First-principles data

compound & case & method & remark & result \\
\hline
the (22-47) twin boundary in WC-type TaN & - & r²SCAN & a lower structure may exist & radius of the largest interstitial hole, to the nearest nucleus 2.30 Å \\
substitutional N_O defect at the (010) 180° domain wall of Pca2_1 ZrO2 & tetragonal mode in antiphase across the wall, in-register polar layers (Pbca-like), -1 charge state, defect position (0.25, 0.25, 0.25) in nonpolar parent cell units, O site of coordination number 4, one defect every 54 Å² of wall, wall motion via oxygen crossing the cation layer & PBEsol on r2SCAN+rVV10 geometries & not checked against measurements & barrier for the same area of wall without the defect 0.650 eV \\